Task: estimate the r2SCAN+rVV10 result for the rubidium cadmium bismuth arsenide RbCd4Bi2As (R-3m).
Answer: magnetic moment per atom 0.00 μB/atom

Q: What does rev-vdW-DF2 give for SeSiZr (P4/nmm)?
A: The magnetic moment per atom is 0.00 μB/atom.

Task: estimate the r2SCAN+rVV10 result for Ga3InSe3Te (R3m).
Answer: magnetic moment per atom 0.00 μB/atom

Q: What does DFT (PBEsol) give for Ba2F2GaGe3 (P-4m2)?
A: The magnetic moment per atom is 0.00 μB/atom.

Q: What does DFT (PBEsol) give for the hafnium tungsten carbide HfWC2 (P6_3/mmc)?
A: The magnetic moment per atom is 0.00 μB/atom.

Q: What does HSE06+D3 give for BiBrSrTe2 (P3m1)?
A: The magnetic moment per atom is 0.00 μB/atom.

Q: What does r2SCAN meta-GGA give for F3GeH4N (R3m)?
A: The magnetic moment per atom is 0.00 μB/atom.

Q: What does r2SCAN+rVV10 give for F2O6V2Zr (C2/m)?
A: The magnetic moment per atom is 0.00 μB/atom.

Task: estimate the r2SCAN meta-GGA result for Hf2N2O (Ibca).
Answer: magnetic moment per atom 0.00 μB/atom

Task: estimate the DFT (PBEsol) result for the titanium hydride Ti2H5 (R-3m).
Answer: magnetic moment per atom 0.00 μB/atom

Task: estimate the rev-vdW-DF2 result for the tin sulfide SnS (Ama2).
Answer: magnetic moment per atom 0.00 μB/atom

Q: What does r2SCAN meta-GGA give for intermetallic MoRh2Zn (P4/mmm)?
A: The magnetic moment per atom is 0.00 μB/atom.

Q: What does r2SCAN meta-GGA give for the europium platinum boride EuPt3B (P4mm)?
A: The magnetic moment per atom is 0.00 μB/atom.

Q: What does HSE06 hybrid DFT give for BrClSr (P4/nmm)?
A: The magnetic moment per atom is 0.00 μB/atom.

Q: What does r2SCAN meta-GGA give for Lu2TaAlC2 (P63/mmc)?
A: The magnetic moment per atom is 0.00 μB/atom.

Q: What does HSE06 hybrid DFT give for AgPSi (R3m)?
A: The magnetic moment per atom is 0.00 μB/atom.

Task: estimate the r2SCAN meta-GGA result for O6RbSe2Y (Pnma).
Answer: magnetic moment per atom 0.00 μB/atom

Task: estimate the r2SCAN meta-GGA result for the yttrium ruthenium arsenide Y3RuAs2 (P-3m1) (remark: the magnetic order is undecided).
Answer: magnetic moment per atom 0.00 μB/atom

Task: estimate the r2SCAN meta-GGA result for BaIrP3Si (Cmcm).
Answer: magnetic moment per atom 0.00 μB/atom

Q: What does r2SCAN meta-GGA give for intermetallic SrNiGa3 (Cmcm)?
A: The magnetic moment per atom is 0.00 μB/atom.

Q: What does r2SCAN meta-GGA give for GeH3RhY2 (Amm2)?
A: The magnetic moment per atom is 0.00 μB/atom.

Task: estimate the r2SCAN+rVV10 result for FMo2NaTe4 (P6_3/mmc).
Answer: magnetic moment per atom 0.00 μB/atom

Task: estimate the r2SCAN+rVV10 result for the potassium magnesium bromide K2MgBr4 (I4/mmm).
Answer: magnetic moment per atom 0.00 μB/atom

Task: estimate the r2SCAN meta-GGA result for La2Ir3Ga (R-3m).
Answer: magnetic moment per atom 0.00 μB/atom

Task: estimate the r2SCAN meta-GGA result for the sodium lithium antimonide Na2LiSb (P6_3/mmc).
Answer: magnetic moment per atom 0.00 μB/atom

Task: estimate the r2SCAN+rVV10 result for the indium sulfide InS (Pnma).
Answer: magnetic moment per atom 0.00 μB/atom

Q: What does r2SCAN meta-GGA give for intermetallic Sr5Sn3 (I4/mcm)?
A: The magnetic moment per atom is 0.00 μB/atom.

Q: What does r2SCAN meta-GGA give for PtAu3Al8 (Pm-3m)?
A: The magnetic moment per atom is 0.00 μB/atom.

Q: What does r2SCAN meta-GGA give for Pd2TiIn (Fm-3m)?
A: The magnetic moment per atom is 0.00 μB/atom.

Task: estimate the r2SCAN meta-GGA result for the cesium lithium chloride CsLi3Cl4 (I-4m2).
Answer: magnetic moment per atom 0.00 μB/atom

Task: estimate the r2SCAN+rVV10 result for TaTeSe (P3m1).
Answer: magnetic moment per atom 0.00 μB/atom

Q: What does r2SCAN+rVV10 give for the silver manganese hafnium sulfide Ag2MnHfS4 (Pm)?
A: The magnetic moment per atom is 0.00 μB/atom.